formula & case & functional & remark & result \\
\hline
Si$_{0.5}$Ge$_{0.5}$(100) passivated with OH on the Si end and H on the Ge end of every dimer, switching sides from one dimer to the next in the row & Mo atom (in F6Mo; bonded to 6 F, and to Ge of the surface) of reacted MoF6 (split into F5Mo (on Ge) and F (on Si)), 0.82 nm⁻² coverage & r2SCAN on r2SCAN+rVV10 geometries & one random arrangement of the alloy; other products may be lower; less sure, as electrons probably drifted into a level that the hole pulls down & Bader charge of Mo (with the core hole, counting its charge) 2.24 e; adsorbate's gain of Bader electrons with the core hole (which overstates the charge transfer) 0.99 \\
amorphous Ga-Zn oxide (Ga:Zn = 1:2) & Zn atom (bonded to 4 O; 3.46 Å from the defect) at an O vacancy (charge +2; the missing O was bonded to 1 Ga and 2 Zn; nearest metals Zn at 2.4 Å, Ga at 2.4 Å, Zn at 3.0 Å, Zn at 3.2 Å and Zn at 3.5 Å) & r²SCAN & such values missed their lab check; a learned potential made the glass & quadrupole coupling C_Q of ⁶⁷Zn -15.1 MHz; field-gradient asymmetry η 0.83 \\
GaN & Be dopant on a Ga site complexed with a Si dopant on a Ga site ($\mathrm{Be_{Ga}}$–$\mathrm{Si_{Ga}}$), charge 0, atom: N with 1 Si at 1.75 Å, 2 Ga at 1.98 Å and 1 Be at 2.02 Å, 1.8 Å from the defect & r2SCAN ΔSCF & such values missed their lab check & core-level N 1s binding-energy shift (relative to the perfect crystal) 0.01 eV; initial-state part of the N 1s shift (relative to the perfect crystal) -0.16 eV; final-state (screening) part of the N 1s shift (relative to the perfect crystal) 0.17 eV \\
an adatom of Ni on free-standing monolayer arsenene (buckled honeycomb) & - & r2SCAN+rVV10 & such values missed their lab check & transition level above valence band (0/-1) 2.02 eV; transition level below conduction band (0/-1) -0.10 eV; transition level relative to the vacuum level (0/-1) -3.65 eV \\
amorphous In-Ga-Zn-O (In:Ga:Zn = 3:1:1) & H atom (neighbours In at 1.85 Å (which has 5 O), In at 2.10 Å (4 O); nearest O at 2.49 and 2.51 Å) at an O vacancy holding one H (charge -1; as H on metal; the missing O was bonded to 3 In and 1 Zn; nearest metals In at 2.0 Å, Zn at 2.2 Å, In at 2.3 Å, In at 2.3 Å and Ga at 3.0 Å) & LAK on r2SCAN geometries & such values missed their lab check, which had only other elements; a learned potential made the glass; it may ionize in a larger cell; metals trap two of the electrons, and in HSE06 such forms are almost never as stable as charge +1; includes a lasting rearrangement of the glass & quadrupole coupling C_Q of ²H 0.040 MHz; field-gradient asymmetry η 0.58 \\
cubic In$_{2}$O$_{3}$ & Mo dopant on an In site complexed with the O self-interstitial ($\mathrm{Mo_{In}}$–$\mathrm{O_{i}}$), energetically preferred configuration in each charge state & HSE06 & not checked against measurements & slope of the formation energy with tensile biaxial strain in the (001) plane (charge +3, Fermi level at the valence band top, minimum over orientations) -103 meV/%; slope of the formation energy with tensile biaxial strain in the (001) plane (charge +3, Fermi level at the valence band top, maximum over orientations) -40 meV/%; slope of the formation energy with tensile strain under uniaxial stress along [110] (charge +3, Fermi level at the valence band top, minimum over orientations) -63 meV/%; slope of the formation energy with tensile strain under uniaxial stress along [110] (charge +3, Fermi level at the valence band top, maximum over orientations) -1 meV/% \\
monoclinic HfO$_{2}$ & Sn dopant on a Hf site complexed with a Ta dopant on a Hf site ($\mathrm{Sn_{Hf}}$–$\mathrm{Ta_{Hf}}$), charge 0, spin 1/2, about C1 symmetry, nucleus: Sn with 7 O at 2.05 to 2.44 Å, part of the defect and with the most spin & DD-PBE0 on HSE06 geometries & this charge is never the stable one & net spin on the atom (in its Voronoi cell) 0.373 electrons \\
Ge(100)-(2×1), with one SH and one H on each dimer, and every SH on the same side of the row & band of the Ge-S stretch of SH bonded to Ge (2 modes per cell) at the reacting site before the step S-H* + MoO2Cl2 → S-MoO2Cl* + HCl, 1.3 nm² cell & GGA-PBEsol & not checked against measurements; rough, from few k-points & infrared intensity (per cell, summed over both in-plane directions) 32 km/mol \\
Mn occupying an interfacial Si site in the coincidence-matched Si-terminated CoSi$_{2}$(111)/N-terminated WC-type TaN(0001) heterostructure & area per solute 0.86 nm², supercell with 7:12 surface cells, rotation angle 10.9°, in-plane strains in TaN of -2.2% and -2.2% & GGA-PBEsol & the same calculation in r2SCAN missed its lab check; an idealized interface, with no sites tried inside the TaN; a lower structure may exist; the clean interface may be only metastable; the conductor would break within itself first; the fracture surfaces are metastable & Rice-Wang change in the work of separation per solute atom (negative if embrittling) (solute on the CoSi2 fracture surface) -0.22 eV \\
Si(100)-(2×1), with one F on each dimer atom & one impact of a neutral 50 eV Ar atom, incident at 55° from the normal, on a line that passes 1.84 Å from F 1.5 Å above the top and 1.23 Å from F 1.5 Å above the top, slab at 0 K, depths below the host's highest atom, negative above it & r2SCAN molecular dynamics & one trajectory, not a mean & kinetic energy of the slab (at 26.2 fs) 1.00 eV; kinetic energy of the slab (at 30.5 fs) 1.27 eV; kinetic energy of the slab (at 42.4 fs) 14.27 eV; kinetic energy of the slab (at 53.2 fs) 19.07 eV; kinetic energy of the slab (at 107.4 fs) 17.28 eV; kinetic energy of the slab (at 257 fs) 11.10 eV \\
β-Ga$_{2}$O$_{3}$ & Mg dopant on a Ga site complexed with a Ga vacancy ($\mathrm{Mg_{Ga}}$–$\mathrm{V_{Ga}}$), on two Ga sites with 4 and 6 O neighbours (mean bond lengths 1.84 and 2.00 Å, respectively), total moment 1 μB at q = +1 and 2 μB at q = 0, metastable geometry at q = +1 and 0 & r²SCAN & the same atoms are lower as another defect; may be a broken-symmetry spin state; one charge is never the lowest (negative U); the pair isn't bound at some charges; the host also self-traps holes; such energies were too low in their lab check & vertical photoionization energy (hole release from charge +1) 1.15 eV \\
regular near-interface Si–Si bond in SiO$_{2}$/Si(001) model 3 & 1.6 Å into the Si from interface 1, total charge 0, reaction: Si-Si + HCl → Si-Cl + H-Si & r²SCAN & one path at one site in one model; not checked against measurements & reaction energy (final less initial state) 0.48 eV \\
substrate-free ZrO$_{2}$ film 6 cation layers thick, cut parallel to the (001) plane of the antipolar Pbca crystal & hkl with respect to a = 10.1 Å, b = 5.3 Å, c = 5.1 Å, bare surfaces, 1 La on Zr sites and 1 interstitial H per 53 Å² supercell, dopants in the first cation layer & one-shot HSE06 on r2SCAN+rVV10 orbitals and geometries & not checked against measurements; includes a lasting rearrangement of the host; the k-mesh can miss a band edge & ionisation energy (face near the dopants) 7.37 eV; ionisation energy (far face) 7.75 eV; electron affinity (face near the dopants) 2.29 eV; electron affinity (far face) 2.67 eV; calculated band gap (counting any surface states) 5.1 eV \\
α-cristobalite SiO$_{2}$(101) surface with 4.9 single silanol groups/nm² & reaction O-H* + SiH3(NsBu2) → O-SiH2(NsBu2)* + H2 (first ligand exchange; NsBu2 = di-sec-butylamido), 1.63 nm² supercell & r2SCAN+rVV10 & - & zero-point correction to the activation barrier (from the adsorbed state) -0.07 eV; zero-point correction to the transition-state energy (relative to the separated reactants) -0.06 eV; zero-point correction to the adsorption energy before reaction 0.01 eV; zero-point correction to the reaction energy (from the separated reactants to the separated products) -0.18 eV \\
α-AlF3(01-12) with one added AlF3 unit & ligand transfer F* + BCl3 → Cl* + BFCl2, which hands Cl to the added Al atom (originally bonded to 5 F; already with 1 Cl in place of as many F), 1.92 nm² cell & rev-vdW-DF2//r2SCAN+rVV10 & r2SCAN+rVV10 missed its lab check on barriers; a higher saddle may lie on the way; the barrier may be largely the molecule's release from another site; the saddle may be that of another motion & activation barrier (from the adsorbed state) 1.26 eV; transition-state energy (relative to the separated reactants) 0.42 eV; reverse barrier (from the adsorbed products) 0.96 eV; overall barrier (largest rise from any state to a later one, desorption included) 1.26 eV \\
amorphous In-Ga-Zn oxide (In:Ga:Zn = 1:3:6) & Zn atom (neighbours O at 1.90, 1.92, 1.99 and 2.08 Å; nearest metal Zn at 2.83 Å), defect-free, quenched sample 5 & r²SCAN & not checked against measurements; a learned potential made the glass & initial-state Zn 1s binding-energy shift (relative to its element's mean in the defect-free film) -0.05 eV \\